Relaxed structures from a DFT study of these cases:
- (1-ethyl-1,4-cyclohexadiene)(ethylbenzene)ruthenium adsorbed on bare C54-TiSi2(001)
- the reaction Ru(PhEt)(Et-chd) → Ru(PhEt)* + Et-chd* (with further changes of bonds; Ru(PhEt)(Et-chd) = (1-ethyl-1,4-cyclohexadiene)(ethylbenzene)ruthenium) on bare C54-TiSi2(001)
- the reaction Ru(PhEt)(Et-chd) → C16H21Ru* + H* (by C-H scission, with further changes of bonds; Ru(PhEt)(Et-chd) = (1-ethyl-1,4-cyclohexadiene)(ethylbenzene)ruthenium) on bare C54-TiSi2(001)

They can include metastable forms and reference structures, such as a clean host or a free molecule. Learned potentials proposed many of the starting structures, and made any amorphous part.

A slab (C16H22RuSi64Ti32), relaxed in r2SCAN+rVV10 with the first 48 atoms held:
135
Lattice="12.5473 0 0 -1.763 12.492 0 0 0 30" pbc="T T F"
Si 4.962 0.254 6
Ti 2.242 0.781 6
Si 12.07 1.307 6
Si 9.447 1.816 6
Ti 6.727 2.342 6
Si 4.008 2.869 6
Si 1.384 3.377 6
Ti 11.212 3.904 6
Si 8.493 4.43 6
Si 5.869 4.939 6
Ti 3.15 5.465 6
Si 0.43 5.992 6
Si 10.354 6.5 6
Ti 7.634 7.027 6
Si 4.915 7.553 6
Si 2.292 8.062 6
Ti -0.428 8.588 6
Si 9.4 9.115 6
Si 6.776 9.623 6
Ti 4.057 10.15 6
Si 1.338 10.676 6
Si -1.286 11.184 6
Ti 8.542 11.711 6
Si 5.822 12.238 6
Ti 0 0 8.127
Si 9.828 0.527 8.127
Si 7.204 1.035 8.127
Ti 4.485 1.562 8.127
Si 1.765 2.088 8.127
Si 11.689 2.596 8.127
Ti 8.97 3.123 8.127
Si 6.25 3.65 8.127
Si 3.627 4.158 8.127
Ti 0.907 4.684 8.127
Si 10.735 5.211 8.127
Si 8.112 5.719 8.127
Ti 5.392 6.246 8.127
Si 2.673 6.773 8.127
Si 0.049 7.281 8.127
Ti 9.877 7.808 8.127
Si 7.158 8.334 8.127
Si 4.534 8.842 8.127
Ti 1.814 9.369 8.127
Si -0.905 9.896 8.127
Si 9.019 10.404 8.127
Ti 6.299 10.93 8.127
Si 3.58 11.457 8.127
Si 0.956 11.965 8.127
Si 3.537 0.525 10.237
Si 9.907 4.155 10.232
Si 4.587 5.13 10.228
Si 8.939 6.783 10.24
Ti -0.003 10.939 10.231
Ti 4.517 12.486 10.245
Si 0.924 1.019 10.319
Ti 10.758 1.567 10.274
Si 8.036 2.142 10.264
Si 5.431 2.533 10.258
Ti 2.706 3.123 10.32
Si 0.028 3.596 10.32
Ti 7.184 4.691 10.251
Si 1.727 5.769 10.251
Ti -0.881 6.259 10.324
Si 0.864 8.409 10.299
Si 10.771 8.877 10.255
Ti 8.042 9.403 10.344
Si 5.335 9.919 10.317
Si 2.756 10.394 10.251
Si 9.816 11.482 10.263
Si 7.205 12.023 10.272
Si 6.324 7.234 10.357
Ti 3.608 7.784 10.393
Si 3.152 5.327 12.111
Si 3.224 1.69 12.311
Si 10.279 3.013 12.309
Ti 9.589 5.51 12.34
Si 11.221 0.174 12.38
Ti 8.437 0.923 12.374
Si 5.726 1.155 12.45
Ti 5.147 3.776 12.381
Si -0.183 4.796 12.378
Ti 1.254 7.081 12.417
Si 11.121 7.749 12.369
Si 8.584 7.869 12.365
Ti 5.951 8.639 12.42
Si 2.831 9.278 12.415
Ti 10.219 10.161 12.384
Si 7.483 10.955 12.431
Ti 2.189 11.708 12.382
Si -0.459 12.131 12.416
Ti 0.4 2.219 12.547
Si 7.817 3.613 12.471
Si 6.847 5.905 12.545
Si 0.338 9.726 12.462
Si 4.905 11.238 12.463
Si 3.834 7.347 13.184
H 1.745 3.447 14.265
H 11.826 2.605 14.451
C 1.457 2.634 14.934
H 10.28 4.853 14.937
C 0.101 2.16 15.029
H 2.678 0.798 15.193
H -0.16 5.865 15.162
H -1.456 12.467 15.335
C 2.497 1.788 15.647
H 8.236 3.721 15.645
H 3.453 2.316 15.675
C -0.119 0.877 15.804
H 11.358 0.702 15.941
C 10.026 4.862 16.009
H 9.616 2.744 16.166
C -0.075 5.474 16.171
H 9.507 5.812 16.187
C 9.098 3.696 16.312
H 2.007 6.066 16.377
Ru 0.527 3.412 16.705
C 11.326 4.877 16.768
C 1.167 5.577 16.856
C 1.862 1.741 17.022
C 0.529 1.275 17.119
H 8.726 3.728 17.338
H 10.428 11.208 17.662
H 2.486 1.784 17.91
C 11.478 4.274 18.033
C 1.299 5 18.128
C -0.039 0.738 18.401
H 11.441 0.981 18.462
H 10.649 3.76 18.5
H -0.564 11.446 18.456
C -1.622 11.712 18.493
H 2.247 5.026 18.65
C 0.198 4.295 18.685
H 0.449 1.222 19.252
H 10.506 11.32 19.421
H 0.315 3.787 19.634

A slab (C16H22RuSi64Ti32), relaxed in r2SCAN+rVV10 with the first 48 atoms held:
135
Lattice="12.5473 0 0 -1.763 12.492 0 0 0 30" pbc="T T F"
Si 4.962 0.254 6
Ti 2.242 0.781 6
Si 12.07 1.307 6
Si 9.447 1.816 6
Ti 6.727 2.342 6
Si 4.008 2.869 6
Si 1.384 3.377 6
Ti 11.212 3.904 6
Si 8.493 4.43 6
Si 5.869 4.939 6
Ti 3.15 5.465 6
Si 0.43 5.992 6
Si 10.354 6.5 6
Ti 7.634 7.027 6
Si 4.915 7.553 6
Si 2.292 8.062 6
Ti -0.428 8.588 6
Si 9.4 9.115 6
Si 6.776 9.623 6
Ti 4.057 10.15 6
Si 1.338 10.676 6
Si -1.286 11.184 6
Ti 8.542 11.711 6
Si 5.822 12.238 6
Ti 0 0 8.127
Si 9.828 0.527 8.127
Si 7.204 1.035 8.127
Ti 4.485 1.562 8.127
Si 1.765 2.088 8.127
Si 11.689 2.596 8.127
Ti 8.97 3.123 8.127
Si 6.25 3.65 8.127
Si 3.627 4.158 8.127
Ti 0.907 4.684 8.127
Si 10.735 5.211 8.127
Si 8.112 5.719 8.127
Ti 5.392 6.246 8.127
Si 2.673 6.773 8.127
Si 0.049 7.281 8.127
Ti 9.877 7.808 8.127
Si 7.158 8.334 8.127
Si 4.534 8.842 8.127
Ti 1.814 9.369 8.127
Si -0.905 9.896 8.127
Si 9.019 10.404 8.127
Ti 6.299 10.93 8.127
Si 3.58 11.457 8.127
Si 0.956 11.965 8.127
Si 8.06 2.072 10.242
Si 9.9 4.153 10.237
Si 4.631 5.14 10.192
Si 1.697 5.78 10.207
Ti 11.637 6.249 10.249
Si 0.866 8.357 10.247
Ti 4.534 12.483 10.23
Si 3.528 0.532 10.307
Si 0.935 1.022 10.312
Ti 10.758 1.572 10.264
Si 5.455 2.508 10.261
Ti 2.729 3.132 10.334
Si 0.022 3.65 10.341
Ti 7.197 4.698 10.324
Si 8.923 6.796 10.253
Si 6.321 7.301 10.301
Ti 3.602 7.795 10.35
Si 10.782 8.842 10.298
Ti 8.051 9.385 10.307
Si 5.33 9.941 10.295
Si 2.748 10.426 10.265
Si 9.829 11.467 10.273
Si 7.218 11.985 10.256
Ti -0.01 10.93 10.363
Si 3.129 5.282 11.984
Si 11.18 0.178 12.349
Si 10.369 3.051 12.335
Si 7.836 3.277 12.328
Ti 9.435 5.467 12.344
Ti 8.526 0.817 12.393
Si 5.822 1.172 12.439
Si 3.353 1.78 12.438
Ti 5.149 3.807 12.352
Si -0.299 4.957 12.416
Si 6.533 6.16 12.445
Ti 1.341 7.067 12.402
Si 11.189 7.562 12.35
Si 8.573 7.896 12.385
Ti 5.893 8.697 12.421
Si 2.964 9.261 12.37
Si 0.43 9.486 12.442
Si 7.545 10.836 12.376
Si 4.914 11.289 12.449
Ti 0.494 2.304 12.479
Ti 10.247 10.133 12.501
Ti 2.158 11.722 12.522
Si -0.702 12.273 12.502
Si 3.913 7.252 13.089
H 0.814 3.454 14.077
H 3.447 3.835 14.097
Ru 2.165 0.83 14.206
C 0.188 10.035 14.25
H 10.66 9.353 14.378
C -1.282 10.294 14.496
H 2.125 11.011 14.563
C 1.033 11.241 14.632
H 11.819 1.49 14.73
C 1.59 2.893 14.684
H 0.542 9.182 14.87
C 2.749 3.837 14.955
H 2.377 4.876 14.962
H 11.466 3.901 15.506
C 12.11 1.831 15.733
C 1.042 2.147 15.759
C 10.994 10.882 15.776
C 0.707 11.875 15.884
H 10.179 2.787 15.971
C 11.235 3.027 16.121
H 4.406 0.242 16.234
C 3.502 3.563 16.211
H 10.003 10.778 16.206
H 4.499 3.985 16.291
H 11.894 0.983 16.388
C -0.587 11.566 16.454
H 2.819 10.265 16.686
C 1.859 12.219 16.8
C 1.585 2.344 17.159
C 2.972 2.886 17.222
H 11.364 3.305 17.168
C 2.436 10.953 17.443
H -0.811 11.962 17.438
H 3.301 0.41 17.585
H 1.492 1.427 17.745
H 0.918 3.06 17.666
H 1.668 10.425 18.013
H 3.533 2.746 18.141
H 3.256 11.2 18.119

A slab (C16H22RuSi64Ti32), relaxed in r2SCAN+rVV10 with the first 48 atoms held:
135
Lattice="12.5473 0 0 -1.763 12.492 0 0 0 30" pbc="T T F"
Si 4.962 0.254 6
Ti 2.242 0.781 6
Si 12.07 1.307 6
Si 9.447 1.816 6
Ti 6.727 2.342 6
Si 4.008 2.869 6
Si 1.384 3.377 6
Ti 11.212 3.904 6
Si 8.493 4.43 6
Si 5.869 4.939 6
Ti 3.15 5.465 6
Si 0.43 5.992 6
Si 10.354 6.5 6
Ti 7.634 7.027 6
Si 4.915 7.553 6
Si 2.292 8.062 6
Ti -0.428 8.588 6
Si 9.4 9.115 6
Si 6.776 9.623 6
Ti 4.057 10.15 6
Si 1.338 10.676 6
Si -1.286 11.184 6
Ti 8.542 11.711 6
Si 5.822 12.238 6
Ti 0 0 8.127
Si 9.828 0.527 8.127
Si 7.204 1.035 8.127
Ti 4.485 1.562 8.127
Si 1.765 2.088 8.127
Si 11.689 2.596 8.127
Ti 8.97 3.123 8.127
Si 6.25 3.65 8.127
Si 3.627 4.158 8.127
Ti 0.907 4.684 8.127
Si 10.735 5.211 8.127
Si 8.112 5.719 8.127
Ti 5.392 6.246 8.127
Si 2.673 6.773 8.127
Si 0.049 7.281 8.127
Ti 9.877 7.808 8.127
Si 7.158 8.334 8.127
Si 4.534 8.842 8.127
Ti 1.814 9.369 8.127
Si -0.905 9.896 8.127
Si 9.019 10.404 8.127
Ti 6.299 10.93 8.127
Si 3.58 11.457 8.127
Si 0.956 11.965 8.127
Ti 6.244 0.005 10.243
Si 9.899 4.152 10.229
Ti -0.847 6.232 10.226
Si 8.944 6.782 10.244
Si 2.735 10.412 10.241
Si 9.983 11.393 10.242
Si 3.524 0.574 10.263
Si 0.905 1.071 10.299
Ti 10.771 1.543 10.319
Si 8.038 2.089 10.284
Si 5.433 2.546 10.275
Ti 2.687 3.119 10.255
Si -0.015 3.668 10.3
Ti 7.185 4.685 10.268
Si 4.491 5.156 10.261
Si 1.883 5.674 10.28
Si 6.337 7.278 10.301
Ti 3.63 7.788 10.339
Si 0.92 8.297 10.258
Si 10.831 8.76 10.292
Si 5.369 9.946 10.337
Ti 0.032 10.922 10.344
Si 7.087 12.051 10.254
Ti 8.089 9.392 10.383
Si 8.578 11.851 12.084
Si 10.378 3.049 12.297
Si 7.762 3.383 12.349
Ti 2.117 11.706 12.343
Si 5.648 1.17 12.426
Si 3.172 1.806 12.391
Ti 5.039 3.814 12.389
Si 2.316 4.39 12.442
Si -0.388 5.044 12.412
Ti 9.457 5.44 12.356
Si 6.731 6.041 12.422
Si 4.162 6.239 12.404
Ti 1.468 6.992 12.383
Si 8.821 7.875 12.41
Ti 5.741 8.566 12.415
Si 3.09 9.324 12.366
Si 0.58 9.416 12.382
Ti 10.437 10.062 12.414
Si -0.738 12.382 12.385
Ti 0.54 2.456 12.465
Si 11.33 7.422 12.458
Si 4.88 11.246 12.451
Ti 8.33 0.865 12.566
Si 7.864 9.833 13.157
H 9.568 1.717 14.249
H 11.999 2.242 14.59
H 6.881 11.799 14.59
H 10.133 12.227 14.905
C 8.769 1.487 14.968
C 8.298 0.152 15.181
H 7.003 2.775 15.317
H 0.379 4.407 15.338
H 1.038 1.996 15.358
C -0.001 2.296 15.556
H 8.576 3.54 15.587
H 6.161 0.433 15.671
C 8.029 2.598 15.685
C 9.892 12.439 15.943
C 7.094 0.017 16.087
C -0.047 3.724 16.072
H 11.47 4.037 16.263
H 9.224 10.418 16.35
H 5.154 11.456 16.311
C 11.909 1.259 16.451
Ru 9.724 0.679 16.697
C 9.377 11.406 16.768
H 0.524 3.829 16.997
C 8.117 2.073 17.108
C 7.639 0.752 17.297
H 6.747 4.448 17.459
C 11.522 1.537 17.776
H 9.078 3.724 18.062
C 8.973 11.7 18.079
H 11.647 2.53 18.185
C 8.227 3.057 18.237
H 7.41 0.399 18.298
C 6.951 3.892 18.377
C 10.877 0.541 18.559
H 6.09 3.251 18.577
H 8.521 10.94 18.703
H 8.427 2.523 19.172
H 7.038 4.614 19.191
H 10.524 0.794 19.551

A slab (C16H22RuSi64Ti32), relaxed in r2SCAN+rVV10 with the first 48 atoms held:
135
Lattice="12.5473 0 0 -1.763 12.492 0 0 0 30" pbc="T T F"
Si 4.962 0.254 6
Ti 2.242 0.781 6
Si 12.07 1.307 6
Si 9.447 1.816 6
Ti 6.727 2.342 6
Si 4.008 2.869 6
Si 1.384 3.377 6
Ti 11.212 3.904 6
Si 8.493 4.43 6
Si 5.869 4.939 6
Ti 3.15 5.465 6
Si 0.43 5.992 6
Si 10.354 6.5 6
Ti 7.634 7.027 6
Si 4.915 7.553 6
Si 2.292 8.062 6
Ti -0.428 8.588 6
Si 9.4 9.115 6
Si 6.776 9.623 6
Ti 4.057 10.15 6
Si 1.338 10.676 6
Si -1.286 11.184 6
Ti 8.542 11.711 6
Si 5.822 12.238 6
Ti 0 0 8.127
Si 9.828 0.527 8.127
Si 7.204 1.035 8.127
Ti 4.485 1.562 8.127
Si 1.765 2.088 8.127
Si 11.689 2.596 8.127
Ti 8.97 3.123 8.127
Si 6.25 3.65 8.127
Si 3.627 4.158 8.127
Ti 0.907 4.684 8.127
Si 10.735 5.211 8.127
Si 8.112 5.719 8.127
Ti 5.392 6.246 8.127
Si 2.673 6.773 8.127
Si 0.049 7.281 8.127
Ti 9.877 7.808 8.127
Si 7.158 8.334 8.127
Si 4.534 8.842 8.127
Ti 1.814 9.369 8.127
Si -0.905 9.896 8.127
Si 9.019 10.404 8.127
Ti 6.299 10.93 8.127
Si 3.58 11.457 8.127
Si 0.956 11.965 8.127
Si 5.35 2.69 10.22
Si 9.905 4.167 10.236
Ti 7.166 4.712 10.232
Si 8.949 6.756 10.241
Ti 3.603 7.81 10.244
Si 10.806 8.834 10.238
Si 7.198 11.969 10.247
Si 3.566 0.53 10.338
Si 0.956 0.968 10.31
Ti 10.734 1.553 10.35
Si 8.031 2.174 10.262
Ti 2.689 3.123 10.329
Si -0.009 3.609 10.286
Si 4.435 5.268 10.285
Si 1.838 5.724 10.272
Ti -0.867 6.231 10.317
Si 6.33 7.251 10.286
Si 0.883 8.353 10.288
Ti 8.091 9.364 10.316
Si 5.381 9.861 10.251
Si 2.76 10.38 10.322
Ti 0.045 10.911 10.273
Si 9.863 11.458 10.251
Ti 6.289 0.011 10.357
Ti 8.458 0.834 12.28
Si 5.861 1.659 12.283
Si 10.137 3.022 12.328
Ti 10.229 10.1 12.332
Ti 0.544 2.258 12.446
Ti 4.916 4.001 12.403
Si 2.208 4.568 12.394
Si -0.355 4.746 12.407
Ti 9.478 5.48 12.379
Si 6.775 5.934 12.421
Si 4.041 6.602 12.43
Ti 1.302 7.021 12.408
Si 11.144 7.68 12.356
Si 8.591 7.89 12.35
Ti 5.91 8.551 12.401
Si 0.458 9.569 12.416
Si 7.607 10.887 12.408
Si 5.061 10.966 12.351
Si 11.275 0.121 12.486
Si 3.31 1.826 12.511
Si 7.606 3.547 12.481
Si 3.147 9.01 12.464
Ti 2.23 11.662 12.51
Si -0.548 11.982 12.523
Ru 2.248 0.654 14.204
H 6.094 0.311 14.252
H 10.607 1.67 14.28
C 11.439 0.935 14.386
H 0.17 2.719 14.498
H 2.456 10.996 14.47
C 0.196 1.624 14.69
C 2.364 12.044 14.86
H 8.407 11.791 15.023
C 5.481 0.203 15.151
C 9.334 12.311 15.241
H 5.972 2.345 15.548
C 5.333 1.517 15.845
H 4.277 11.986 15.786
C 0.859 1.287 15.914
H 8.281 9.737 15.893
C 1.43 12.154 15.92
H 0.743 11.327 16.087
C 10.073 11.938 16.346
H 1.529 2.021 16.356
C 0.38 0.234 16.72
C 4.428 1.652 16.815
C 8.346 10.122 16.913
H 7.541 10.848 17.049
H 10.483 9.98 17.053
C 3.598 0.443 17.155
H 4.834 3.708 17.16
C 9.707 10.743 17.192
H 3.175 3.233 17.496
C 4.221 2.913 17.593
H 8.164 9.287 17.591
H 0.868 0.023 17.664
H 2.731 0.73 17.751
H 2.425 12.262 17.8
H 9.772 11.035 18.246
C 4.549 2.751 19.079
H 5.596 2.472 19.213
H 3.935 1.976 19.54
H 4.371 3.681 19.621

A slab (C16H22RuSi64Ti32), relaxed in r2SCAN+rVV10 with the first 48 atoms held:
135
Lattice="12.5473 0 0 -1.763 12.492 0 0 0 30" pbc="T T F"
Si 4.962 0.254 6
Ti 2.242 0.781 6
Si 12.07 1.307 6
Si 9.447 1.816 6
Ti 6.727 2.342 6
Si 4.008 2.869 6
Si 1.384 3.377 6
Ti 11.212 3.904 6
Si 8.493 4.43 6
Si 5.869 4.939 6
Ti 3.15 5.465 6
Si 0.43 5.992 6
Si 10.354 6.5 6
Ti 7.634 7.027 6
Si 4.915 7.553 6
Si 2.292 8.062 6
Ti -0.428 8.588 6
Si 9.4 9.115 6
Si 6.776 9.623 6
Ti 4.057 10.15 6
Si 1.338 10.676 6
Si -1.286 11.184 6
Ti 8.542 11.711 6
Si 5.822 12.238 6
Ti 0 0 8.127
Si 9.828 0.527 8.127
Si 7.204 1.035 8.127
Ti 4.485 1.562 8.127
Si 1.765 2.088 8.127
Si 11.689 2.596 8.127
Ti 8.97 3.123 8.127
Si 6.25 3.65 8.127
Si 3.627 4.158 8.127
Ti 0.907 4.684 8.127
Si 10.735 5.211 8.127
Si 8.112 5.719 8.127
Ti 5.392 6.246 8.127
Si 2.673 6.773 8.127
Si 0.049 7.281 8.127
Ti 9.877 7.808 8.127
Si 7.158 8.334 8.127
Si 4.534 8.842 8.127
Ti 1.814 9.369 8.127
Si -0.905 9.896 8.127
Si 9.019 10.404 8.127
Ti 6.299 10.93 8.127
Si 3.58 11.457 8.127
Si 0.956 11.965 8.127
Ti 6.277 0.001 10.247
Ti 2.698 3.122 10.244
Si 9.87 4.201 10.246
Ti -0.876 6.248 10.247
Ti 8.086 9.367 10.245
Si 9.896 11.412 10.247
Si 3.533 0.582 10.288
Si 0.897 1.089 10.271
Ti 10.754 1.562 10.347
Si 8.062 2.056 10.266
Si 5.434 2.542 10.285
Si -0.031 3.691 10.323
Si 4.484 5.179 10.259
Si 1.856 5.666 10.292
Si 8.93 6.829 10.284
Si 6.3 7.321 10.261
Ti 3.605 7.807 10.345
Si 0.91 8.294 10.264
Si 10.827 8.786 10.287
Si 5.35 9.947 10.292
Si 2.724 10.437 10.261
Ti 0.03 10.928 10.34
Si 7.245 11.912 10.29
Ti 7.18 4.683 10.353
Si 11.258 0.002 12.346
Ti 8.586 0.722 12.379
Si 3.168 1.931 12.448
Si 10.257 3.119 12.353
Si 7.736 3.163 12.412
Ti 5.051 3.868 12.379
Ti 9.323 5.516 12.379
Si 6.64 6.213 12.392
Si 4.133 6.285 12.393
Ti 1.439 6.97 12.391
Ti 5.766 8.642 12.389
Si 3.079 9.332 12.396
Si 0.569 9.406 12.396
Ti 10.438 10.109 12.385
Ti 2.163 11.751 12.383
Si -0.526 12.438 12.362
Si 5.826 1.187 12.463
Ti 0.382 2.388 12.472
Si 2.295 4.305 12.461
Si -0.496 5.093 12.483
Si 11.224 7.444 12.461
Si 8.534 8.181 12.459
Si 7.693 10.531 12.479
Si 4.899 11.323 12.478
H 10.66 10.364 14.774
H 11.728 3.687 15.22
C 0.562 2.015 15.329
H 1.455 2.625 15.256
C 11.831 2.612 15.309
C 0.67 0.611 15.589
C 10.682 1.799 15.553
H 9.704 2.263 15.596
H 1.656 0.165 15.658
C 10.797 0.383 15.652
C 10.306 12.262 15.671
H 8.438 10.06 15.845
C 10.487 10.777 15.792
H 8.14 12.275 15.766
H -1.118 10.584 16.313
C 9.347 10.017 16.447
H 9.61 8.965 16.559
Ru 12.026 1.404 17.238
H 9.133 10.432 17.435
H 8.892 2.121 18.076
H 9 0.395 18.398
H 10.841 3.625 18.502
H 1.942 1.703 18.562
C 9.242 1.383 18.805
C 0.895 1.673 18.842
C 11.399 2.746 18.811
H -1.005 11.993 18.863
C 0.229 0.437 19.012
C 10.729 1.509 18.975
H 0.708 3.806 19.082
C 0.224 2.895 19.436
H 9.198 11.987 19.699
C 11.473 0.457 19.779
H 7.426 1.48 20.003
C 8.505 1.578 20.132
H 8.712 2.567 20.546
H 0.224 2.923 20.539
H 11.576 0.689 20.853
H 8.823 0.836 20.868

A slab (C16H22RuSi64Ti32), relaxed in r2SCAN+rVV10 with the first 48 atoms held:
135
Lattice="12.5473 0 0 -1.763 12.492 0 0 0 30" pbc="T T F"
Si 4.962 0.254 6
Ti 2.242 0.781 6
Si 12.07 1.307 6
Si 9.447 1.816 6
Ti 6.727 2.342 6
Si 4.008 2.869 6
Si 1.384 3.377 6
Ti 11.212 3.904 6
Si 8.493 4.43 6
Si 5.869 4.939 6
Ti 3.15 5.465 6
Si 0.43 5.992 6
Si 10.354 6.5 6
Ti 7.634 7.027 6
Si 4.915 7.553 6
Si 2.292 8.062 6
Ti -0.428 8.588 6
Si 9.4 9.115 6
Si 6.776 9.623 6
Ti 4.057 10.15 6
Si 1.338 10.676 6
Si -1.286 11.184 6
Ti 8.542 11.711 6
Si 5.822 12.238 6
Ti 0 0 8.127
Si 9.828 0.527 8.127
Si 7.204 1.035 8.127
Ti 4.485 1.562 8.127
Si 1.765 2.088 8.127
Si 11.689 2.596 8.127
Ti 8.97 3.123 8.127
Si 6.25 3.65 8.127
Si 3.627 4.158 8.127
Ti 0.907 4.684 8.127
Si 10.735 5.211 8.127
Si 8.112 5.719 8.127
Ti 5.392 6.246 8.127
Si 2.673 6.773 8.127
Si 0.049 7.281 8.127
Ti 9.877 7.808 8.127
Si 7.158 8.334 8.127
Si 4.534 8.842 8.127
Ti 1.814 9.369 8.127
Si -0.905 9.896 8.127
Si 9.019 10.404 8.127
Ti 6.299 10.93 8.127
Si 3.58 11.457 8.127
Si 0.956 11.965 8.127
Ti 7.174 4.702 10.233
Si 0.916 8.288 10.211
Ti 8.069 9.361 10.235
Si 3.546 0.554 10.254
Si 0.896 1.027 10.338
Si 8.021 2.133 10.338
Si 5.426 2.605 10.255
Ti 2.702 3.127 10.277
Si -0.033 3.655 10.313
Si 9.883 4.2 10.253
Si 4.455 5.197 10.253
Si 1.851 5.687 10.272
Ti -0.877 6.25 10.256
Si 8.924 6.824 10.276
Si 6.335 7.259 10.272
Ti 3.613 7.794 10.308
Si 10.799 8.853 10.297
Si 5.374 9.878 10.267
Si 2.754 10.376 10.254
Ti 0.042 10.931 10.323
Si 9.859 11.462 10.321
Si 7.247 11.923 10.298
Ti 4.505 12.481 10.308
Ti 10.735 1.566 10.391
Si 0.599 9.436 12.252
Ti 2.334 11.738 12.333
Si 5.784 1.441 12.372
Si 3.195 1.746 12.378
Si 10.27 3.083 12.443
Si 7.644 3.552 12.432
Ti 4.9 3.886 12.395
Si 2.103 4.449 12.406
Si -0.475 4.928 12.412
Ti 9.406 5.551 12.395
Si 6.684 5.958 12.387
Si 4.103 6.362 12.365
Ti 1.38 7.003 12.375
Si 11.21 7.576 12.399
Si 8.636 8.162 12.408
Ti 5.862 8.54 12.397
Si 3.152 9.237 12.405
Si 7.636 10.591 12.423
Si 5.067 11.041 12.399
Si 11.027 0.051 12.504
Ti 8.451 0.74 12.514
Ti 0.377 2.278 12.543
Ti 10.42 10.19 12.515
Si -0.316 12.366 12.475
H 8.321 1.843 14.242
C 10.395 2.461 14.241
Ru 10.719 12.387 14.244
C 9.337 1.394 14.441
H 10.546 9.446 14.393
H 0.615 9.65 14.48
C 11.765 1.971 14.684
H -0.007 2.773 14.667
H 10.171 3.358 14.857
C -1.441 10.292 14.878
C -0.042 9.881 15.321
H 5.806 12.141 15.637
C 9.332 0.833 15.776
H 6.793 2.033 15.779
C 11.76 1.205 15.894
H -0.129 8.931 15.877
H 9.267 10.83 15.876
C 10.348 10.947 15.883
H 1.66 11.128 16.041
C 0.603 10.922 16.181
C 8.04 0.335 16.354
C 10.494 0.814 16.481
H 0.075 1.273 16.551
C 7.06 1.467 16.675
H 3.828 0.817 16.934
H 6.137 1.071 17.099
C -0.112 11.532 17.129
C -1.561 11.144 17.241
H 6.481 12.25 17.26
H 7.498 2.163 17.393
H 10.493 0.401 17.483
H 10.916 10.19 17.791
H 10.44 11.871 17.842
C 3.647 0.405 17.93
H 2.526 12.022 18.05
C 2.184 0.041 18.105
H 1.567 0.948 18.052
H 3.956 1.15 18.664
H 0.247 12.144 19.118

A slab (C16H22RuSi64Ti32), relaxed in r2SCAN+rVV10 with the first 48 atoms held:
135
Lattice="12.5473 0 0 -1.763 12.492 0 0 0 30" pbc="T T F"
Si 4.962 0.254 6
Ti 2.242 0.781 6
Si 12.07 1.307 6
Si 9.447 1.816 6
Ti 6.727 2.342 6
Si 4.008 2.869 6
Si 1.384 3.377 6
Ti 11.212 3.904 6
Si 8.493 4.43 6
Si 5.869 4.939 6
Ti 3.15 5.465 6
Si 0.43 5.992 6
Si 10.354 6.5 6
Ti 7.634 7.027 6
Si 4.915 7.553 6
Si 2.292 8.062 6
Ti -0.428 8.588 6
Si 9.4 9.115 6
Si 6.776 9.623 6
Ti 4.057 10.15 6
Si 1.338 10.676 6
Si -1.286 11.184 6
Ti 8.542 11.711 6
Si 5.822 12.238 6
Ti 0 0 8.127
Si 9.828 0.527 8.127
Si 7.204 1.035 8.127
Ti 4.485 1.562 8.127
Si 1.765 2.088 8.127
Si 11.689 2.596 8.127
Ti 8.97 3.123 8.127
Si 6.25 3.65 8.127
Si 3.627 4.158 8.127
Ti 0.907 4.684 8.127
Si 10.735 5.211 8.127
Si 8.112 5.719 8.127
Ti 5.392 6.246 8.127
Si 2.673 6.773 8.127
Si 0.049 7.281 8.127
Ti 9.877 7.808 8.127
Si 7.158 8.334 8.127
Si 4.534 8.842 8.127
Ti 1.814 9.369 8.127
Si -0.905 9.896 8.127
Si 9.019 10.404 8.127
Ti 6.299 10.93 8.127
Si 3.58 11.457 8.127
Si 0.956 11.965 8.127
Si 0.906 1.048 10.247
Ti 11.659 6.251 10.238
Ti 8.101 9.363 10.233
Si 9.872 11.417 10.244
Si 3.54 0.583 10.314
Ti 10.757 1.562 10.336
Si 8.067 2.079 10.259
Si 5.421 2.561 10.304
Ti 2.695 3.126 10.285
Si -0.042 3.708 10.28
Si 9.878 4.207 10.253
Ti 7.191 4.698 10.302
Si 4.501 5.169 10.267
Si 1.846 5.674 10.28
Si 8.921 6.816 10.282
Si 6.303 7.316 10.283
Si 0.9 8.313 10.257
Si 10.824 8.793 10.277
Si 5.378 9.904 10.298
Si 2.711 10.449 10.265
Ti 0.01 10.925 10.323
Si 7.24 11.908 10.295
Ti 4.513 12.488 10.278
Ti 3.593 7.81 10.355
Si 11.293 0.016 12.381
Ti 8.661 0.785 12.39
Si 5.969 1.31 12.433
Ti 0.278 2.335 12.361
Si 10.208 3.099 12.381
Si 7.713 3.236 12.362
Ti 4.941 3.821 12.431
Si 2.059 4.382 12.42
Si -0.476 5.059 12.449
Ti 9.346 5.522 12.401
Si 6.639 6.129 12.372
Si 4.108 6.27 12.375
Ti 1.425 7.002 12.373
Si 11.247 7.436 12.449
Si 8.542 8.157 12.413
Si 3.068 9.349 12.381
Si 0.544 9.444 12.387
Ti 10.416 10.095 12.37
Si 7.691 10.567 12.434
Si 5.104 11.185 12.367
Ti 2.272 11.815 12.43
Si -0.523 12.419 12.366
Si 2.958 1.886 12.515
Ti 5.803 8.606 12.507
Ru 4.501 1.514 14.192
H 7.872 0.424 14.486
H 9.166 5.076 14.93
H 4.178 8.441 14.922
H 5.957 10.099 14.998
H 9.339 1.286 15.109
H 7.576 2.9 15.243
H 4.84 6.039 15.153
C 5.178 8.151 15.232
H 9.789 7.53 15.285
C 6.161 9.071 15.284
C 8.348 0.903 15.365
H 8.287 9.3 15.366
H 10.671 5.322 15.824
C 5.37 6.769 15.776
H 4.394 12.032 15.808
C 4.08 0.121 15.933
C 5.475 0.376 15.896
C 5.981 1.703 15.939
C 7.452 2.019 15.885
H 7.053 5.34 15.928
C 9.592 5.476 15.865
C 6.816 6.399 15.898
C 7.493 8.771 15.903
H 1.954 11.592 15.912
H 2.104 1.01 16.004
C 3.17 1.198 16.014
C 3.657 2.526 16.042
C 5.05 2.774 16.005
H 5.417 3.793 16.038
C 9.255 6.945 16.045
C 7.8 7.298 15.955
H 8.486 0.093 16.085
H 2.963 3.357 16.059
H 9.183 4.856 16.666
H 4.877 6.718 16.761
H 7.79 2.321 16.884
H 7.502 9.185 16.925
H 9.649 7.302 17.007
